{"compound": "4H-SiC(0001), with one H on each top Si atom", "system": "etch step (*C)Si(OH)3 + H2O(g) → *CH + Si(OH)4(g) (H2O breaking the last Si-C back bond; once the site has reacted with 2 H2O), 0.98 nm² cell", "method": "HSE06-D3(BJ)//r²SCAN+rVV10", "remark": "r2SCAN+rVV10 missed its lab check on barriers; may include the relief of strain in an etched pit; on the hexagonally stacked one of this polytype's two terraces", "reverse barrier (from the adsorbed products) [eV]": 4.35}
{"compound": "reaction of gaseous SiHCl3 with Si(CH3)3(N(CH3)2) to give SiHCl2N(CH3)2 and SiCl(CH3)3", "method": "ωB97M-V//ωB97X-D3(BJ)", "remark": "not checked against measurements", "reaction enthalpy at 298 K [kJ/mol]": -41.1, "Gibbs energy of reaction at 100 °C and 1 bar [kJ/mol]": -43.5, "Gibbs energy of reaction at 200 °C and 1 bar [kJ/mol]": -44.1, "Gibbs energy of reaction at 300 °C and 1 bar [kJ/mol]": -44.6, "Gibbs energy of reaction at 400 °C and 1 bar [kJ/mol]": -45.2}
{"compound": "reaction CuCl* → Cu* + Cl* on Al-terminated θ-CuAl2(001) precovered with 19.2 H per nm²", "system": "1.46 nm² cell", "method": "r²SCAN+rVV10//rev-vdW-DF2", "remark": "the same calculation in rev-vdW-DF2 missed its lab check on clean surfaces' barriers; the barrier may be too high, as the path starts above the reactants' lowest state; the saddle has no imaginary mode on a rigid slab; the surface itself rearranges; the layer rearranges into a higher form than its reference, and a lower one may exist; the saddle is mainly another motion than the bond's breaking", "activation barrier from the adsorbed reactant [eV]": 0.85, "energy of the transition state relative to the gas-phase reactant [eV]": -3.53}
{"compound": "second intermediate state on the reaction path for Zr–O bond rupture by HF in water-solvated Zr(OH)2F-OZr(OH)3 (cluster model for ZrO2)", "system": "3 further explicit waters, etchant at 1 mol/L, a path on which the metal first binds the new group; at this point: with the bond whole and a new group other than water on the metal", "method": "B3LYP-D4/C-PCM", "Zr-O distance (bond to the leaving group) [Å]": 2.178}
{"compound": "clean monoclinic HfO2(-111) slab", "system": "Cl atom (bonded to 2 Hf of the surface) of reacted SiH3Cl (split into SiH3 (on O) and Cl (on Hf)), coverage 0.76 per nm²", "method": "HSE06 ΔSCF on r²SCAN+rVV10 geometries", "remark": "its lab check passed, but had no case like this; other products may be lower", "core-level Cl 2p3/2 binding energy (from the vacuum level of the adsorbate-free surface, calibrated to one measured line) [eV]": 203.41}
{"compound": "monoclinic As2Se3", "space_group": "P21/c", "system": "I on Se's site, on the 4e site with 2 As neighbours at a mean 2.43 Å", "method": "r²SCAN+rVV10 with HSE06 band edges", "remark": "this method missed its lab check on levels", "zero phonon line (hole capture at charge 0) [eV]": 1.08, "relaxation energy (hole capture at charge 0) [eV]": 0.37, "mean phonon energy (hole capture at charge 0) [meV]": 11, "lower bound on the Huang Rhys factor (hole capture at charge 0)": 33.4, "classical barrier to nonradiative capture (hole capture at charge 0) [eV]": 0.34, "emission width at 300 K (hole capture at charge 0) [eV]": 0.33}
{"compound": "perovskite SrHfO3 with 1 C for Hf in 8 formula units", "system": "stress-free, space group P1, pseudocubic axes a ≤ b ≤ c, single domain at 0 K and fixed strain", "method": "DFT-LDA", "remark": "the same calculation in r2SCAN+rVV10 missed its lab check", "mean static permittivity": 23.4, "static permittivity along a": 23.4, "static permittivity along b": 22.2, "static permittivity along c": 24.4}
{"compound": "dried a-SiO2 slab with a free OH coverage of 1.4 nm⁻² and strained Si exposed at the surface", "system": "C atom (bonded to 3 H and N; one of 8 alike) of intact adsorbed Sn(NMe2)4, coverage 0.69 per nm²", "method": "r²SCAN on r²SCAN+rVV10 geometries", "remark": "one small patch, and a learned potential made the glass; the surface is metastable, as it has a lower form", "Bader charge of C (ground state) [e]": 0.29, "Bader charge of C (with the core hole, counting its charge) [e]": -0.78, "adsorbate's gain of Bader electrons with the core hole (which overstates the charge transfer)": 0.12, "range of the initial-state C 1s shifts over the like atoms (highest less lowest) [eV]": 0.53}
{"compound": "4H-SiC (P63mc) with Bi on 0.781% of the C sites (3.8×10²⁰ cm⁻³)", "system": "periodic array of neutral dopants, site beside 4 Si (hexagonal), at the undoped r2SCAN lattice, site symmetry 3m, no spin-orbit coupling", "method": "LAK on r²SCAN geometries", "remark": "not checked against measurements; another form is close in energy, and other methods may prefer it; its carriers are neither clearly free nor bound", "calculated mean energy of the lowest majority-spin impurity band in the gap (above the valence band edge) [eV]": 0.35, "calculated bottom of the lowest majority-spin impurity band in the gap (above the valence band edge) [eV]": 0.13, "calculated top of the lowest majority-spin impurity band in the gap (above the valence band edge) [eV]": 0.67, "filling of the lowest majority-spin impurity band in the gap [%]": 100, "share on Bi of the lowest majority-spin impurity band in the gap [%]": 27, "share on Bi's neighbors of the lowest majority-spin impurity band in the gap [%]": 14}
{"compound": "SiO2/Si(001) interface (model 3)", "system": "Si dangling bond (backed by three Si, a centre of the Pb family) near the interface, 0.9 Å into the Si from interface 1, total charge 0, reaction: Si-H + H2O → Si-OH + H2", "method": "DFT (r2SCAN)", "remark": "one path at one site in one model; not checked against measurements", "reverse barrier [eV]": 1.79}
{"compound": "amorphous InGaZnO4 with 6.9 OH per nm²", "system": "band of the O-H stretch of hydrogen-bonded OH bonded to Ga and In (the lower in wavenumber of 2 such; one mode per cell) at the reacting site before the step O-SiH2(NEt2)* + H2O → O-SiH2(OH)* + HNEt2 (earlier: SiH2(NEt2)2 binds at O-H and loses NEt2 as HNEt2), 1.2 nm² cell", "method": "DFT (PBEsol)", "remark": "not checked against measurements; one small patch, and a learned potential made the glass", "infrared intensity (per cell, field normal to the surface) [km/mol]": 280}
{"compound": "gaseous NH2Cl", "system": "name: chloroamine", "method": "binary-encounter-Bethe (BEB) theory on G0W0 levels//ωB97X-D3(BJ)", "remark": "not checked against measurements", "electron energy at the peak of the ionization cross section [eV]": 74}
{"compound": "the gas-phase ligand exchange TiBr4 + TiCl4 → TiBr3Cl + TiBrCl3", "method": "r²SCAN-D4//ωB97X-D3(BJ)", "remark": "not checked against measurements", "transition-state enthalpy at 298 K (relative to the separated reactants, singlet path, step 2 of 2) [kJ/mol]": 18.3}
{"compound": "C", "space_group": "Fd-3m", "system": "Mg on C's site, net spin 3 μB at charge +1 and 2 μB at charge 0", "method": "r²SCAN + one-dimensional multiphonon theory with HSE06 coupling", "remark": "the carrier changes its orbital on the way; other routes probably dominate; such values missed their lab check badly, and real capture can be far faster", "direct multiphonon capture cross-section at 300 K (hole capture at charge 0) [cm²]": 1.2e-19}
{"compound": "bare Pt(111)", "system": "reaction Pt(MeCp)Me3 → C9H15Pt* + H* (dissociative adsorption), 1.07 nm² cell", "method": "r²SCAN+rVV10", "remark": "not checked against measurements; its electronic state is in doubt", "reaction energy (from the separated reactants to the product) [eV]": -1.83, "reaction energy (from the separated reactants to the product, at the best site found) [eV]": -1.91}
{"compound": "bilayer of α-In2Se3-type Al2Te3 (fourfold side down) in AbBcA CaAbC stacking", "system": "sites lettered from the bottom, anions in capitals", "method": "r²SCAN+rVV10", "remark": "not checked against measurements; rough, as the gap is nearly or fully closed", "valence band maximum relative to the vacuum above (at 0.26 of the way from Γ to M) [eV]": -5.858, "share of the valence band maximum on layer 1 from the bottom [%]": 0.00, "share of the valence band maximum on layer 2 from the bottom [%]": 100, "conduction band minimum relative to the vacuum above (at M) [eV]": -5.813, "share of the conduction band minimum on layer 1 from the bottom [%]": 98, "share of the conduction band minimum on layer 2 from the bottom [%]": 2}
{"compound": "hydroxylated α-Al2O3(0001), with 15.3 bridging OH per nm²", "system": "band of the O-H stretch of weakly hydrogen-bonded OH bonded to two Al (the lower in wavenumber of 2 such; one mode per cell) at the reacting site before the step O-H* + O-SiMe2(NMe2)* → (O)2SiMe2* + HNMe2 (earlier: SiMe2(NMe2)2 binds at O-H and loses NMe2 as HNMe2), 1.4 nm² cell", "method": "r²SCAN+rVV10", "remark": "such values missed their lab check in r2SCAN+rVV10", "harmonic wavenumber [cm-1]": 3856, "harmonic wavenumber with D in place of H [cm-1]": 2806}
{"compound": "polar o-phase (Pca21) ZrO2 (001) film with 6 layers of metal ions and vacuum on both sides", "system": "polar axis c, 1×2 cell, with 2 × (OH⁻ added on the positive face and H⁺ added on the negative face), doped with 2 Y for Zr and 1 O vacancy per 53 Å² cell, dopants in the outermost cation layer at the polarization's negative face", "method": "LDA on r²SCAN+rVV10 geometries", "remark": "not checked against measurements; includes a lasting rearrangement of the host", "solution energy (taking up bixbyite Y2O3 and giving off monoclinic ZrO2) [eV per Y]": -0.404}
{"compound": "wurtzite AlN", "space_group": "P63mc", "system": "interstitial O, net spin 1 μB at charge -1 and 0 μB at charge -2, in a metastable form at charge -2", "method": "hybrid DFT (HSE06)", "remark": "one charge is never the lowest (negative U)", "mass-weighted displacement ΔQ between the charge states (-1/-2) [amu^½ Å]": 3.28, "largest displacement of an atom between the charge states (-1/-2) [Å]": 0.62}
{"compound": "third transition state in the aqueous cleavage of the Si-Si bond of Si(OH)3-Si(SiH3)(GeH3)2 (a cluster model of SiGe) by HF", "system": "3 further explicit waters, etchant at 1 mol/L, associative path; at this point: H transfer", "method": "ωB97M-V/SMD//B3LYP-D4", "intrinsic atomic orbital charge on the central Si [e]": 2.00, "intrinsic atomic orbital charge on the leaving Si [e]": -0.34}
{"compound": "amorphous Si3N4 with 4.3 NH2 and 4.3 NH per nm²", "system": "Si atom (in a molecule with no bond to the surface; bonded to N and 3 C) of intact adsorbed SiMe3(NMe2), coverage 0.86 per nm²", "method": "PBEsol ΔSCF on r²SCAN+rVV10 geometries", "remark": "its lab check passed, but had no case like this; one small patch, and a learned potential made the glass; the surface is metastable, as it has a lower form", "core-level Si 2p3/2 binding energy (from the vacuum level of the adsorbate-free surface, calibrated to one measured line) [eV]": 105.22, "core-level Si 2p3/2 binding-energy shift (relative to the substrate's own line) [eV]": 0.11}
{"compound": "β-gallium oxide", "space_group": "C2/m", "system": "S-C pair (S_O–C_O), charge +1, spin 1/2, on the O site with 3 Ga at a mean 1.91 Å and the O site with 3 Ga at a mean 1.91 Å, about C1 symmetry, nucleus: Ga with 5 O at 1.92 to 2.09 Å and 1 S at 2.35 Å, 3.32 Å from the atom with the most spin", "method": "DD-PBE0 on HSE06 geometries", "remark": "this charge is never the stable one", "quadrupole coupling eQVzz/h of ⁶⁹Ga [MHz]": 7.30, "net spin on the atom (in its Voronoi cell) [electrons]": 0.011}
{"compound": "α-gallium nitride", "system": "Fe-Ca pair (Fe_Ga–Ca_Ga), charge +1, spin 5/2, about Cs symmetry, nucleus: Ga with 4 N at 1.92 to 1.97 Å, 6.24 Å from the atom with the most spin, mean of 2 alike", "method": "hybrid DFT (HSE06)", "remark": "the ground state is unsure; the isotropic part lacks core polarization", "principal ⁶⁹Ga hyperfine value (smallest in size) [MHz]": -18.3, "principal ⁶⁹Ga hyperfine value (middle in size) [MHz]": -19.1, "principal ⁶⁹Ga hyperfine value (largest in size) [MHz]": -19.5}
{"compound": "polar orthorhombic (Pca21) ZrO2", "system": "(011) film at -3% biaxial strain, uniform polarization reversal with the polar and spacer layers swapping roles", "method": "r²SCAN+rVV10", "remark": "this method missed its lab check; real films switch at far lower fields", "intrinsic coercive field from the path's steepest slope (forward) [MV/cm]": 8.6, "intrinsic coercive field from the path's steepest slope (backward) [MV/cm]": 8.6}